| formula | symmetry | case | method | remark | result |
|---|---|---|---|---|---|
| CaIrSn3 | I4mm | - | LDA | - | density of states within about 0.2 eV of the Fermi energy 0.353 states/eV per atom |
| Cd3HgS4 | P3m1 | - | mTASK | - | calculated Eg 1.86 eV |
| CuGa₃Bi₂Se₂ | P4̄m2 | - | PBEsol | - | ΔEf -0.13 eV/atom |
| HfZr₃Au₂ | P4mm | - | r2SCAN+D3(BJ)-ATM | - | ΔEf -0.46 eV/atom |
| LaLuV₂O₈ | I4̄m2 | +1% biaxial strain in the (001) plane, other dimensions held | HSE06 | - | calculated min. direct gap 4.636 eV; energy relative to the unstrained structure 2.166 meV per atom; direction-averaged in-plane stress σip (positive for tension) 2.407 GPa |
| SrSn₄SeS₄ | Imm2 | - | LDA | doubtful: it includes the strain energy of another functional's geometry | enthalpy of mixing ΔH_mix from the Immm end members SrSn₄Se₅ and SrSn₄S₅ -2.551 meV per atom |
| Ti₄MoWAl₆ | C2/m | - | r2SCAN | - | ΔEf -0.36 eV/atom |
| SrCaSc4O8 | F-43m | +0.75% biaxial strain in the (110) plane | HSE06+BSE | - | lowest direct exciton binding energy 0.741 eV; energy of the lowest optically active exciton 5.048 eV; refractive index at λ = 589 nm from the Bethe–Salpeter equation 2.042 |
| CsYIn₂I₄Br₂ | P1 | -1% uniaxial strain along [001] | PET-OMat-S (machine-learned potential) | - | volume per atom 48.5 Å³ per atom |
| pyrite-type GeN₂ | Pa3̄ | +1.5% biaxial strain in the (001) plane | AM05 | without LO-TO splitting | highest phonon wavenumber at q = 0 (without LO–TO splitting) 986 1/cm |
| Mg₂BeCdS₄ | R3m | - | PET-OMat-S (machine-learned potential) | - | bulk modulus 59 GPa |
| YInCu2Te4 | P2/m | - | PBEsol | - | volume per atom 26.8 Å³ per atom |